compound & space group & case & method & remark & result \\
\hline
Na5LiF6 & C2/m & -1.5% uniaxial strain along [100] & PBEsol & - & m$_h$* (harmonic average over directions) 2.442 m_0; strain energy 0.697 meV atom⁻¹; longitudinal stress in uniaxial tension (+) or compression (−) -1.264 GPa \\
rutile MgF2 & P42/mnm & - & PBE+U & - & m$_h$* (harmonic average over directions) 3.076 m_0 \\
InTe & - & two-dimensional crystal & PBE & - & m$_h$* (harmonic average over directions) 2.634 m_0 \\
orthorhombic O$_3$SrTi & Amm2, no. 38 & at the lattice parameters of BaTiO$_3$ & WC & - & m$_h$* (harmonic average over directions) 1.348 m_0 \\
In4Se3S & Pm & - & PBE+D3(BJ) & - & m$_h$* (harmonic average over directions) 0.129 m_0; Voigt–Reuss–Hill shear modulus 15.05 GPa; VRH Young's modulus 38.20 GPa; Poisson's ratio (Hill) 0.269 \\
monoclinic CNa$_2$O$_3$ & - & -1.5% (001) biaxial strain & PBEsol & doubtful & m$_h$* (harmonic average over directions) 2.717 m_0 \\
ZrSnGe4Si2O16 & Cm & -2.4% uniaxial strain along [001] & PBEsol & - & m$_h$* (harmonic average over directions) 1.481 m_0; strain energy 5.349 meV atom⁻¹; longitudinal stress in uniaxial tension (+) or compression (−) -6.956 GPa \\
orthorhombic ordered Hf$_{0.25}$Ti$_{0.75}$O$_2$ & Immm, no. 71 & +1.5% (001) biaxial strain & PBEsol & - & m$_h$* (harmonic average over directions) 2.288 m_0; strain energy 8.658 meV atom⁻¹; average of the two in-plane principal stresses (tension taken as positive) 8.651 GPa \\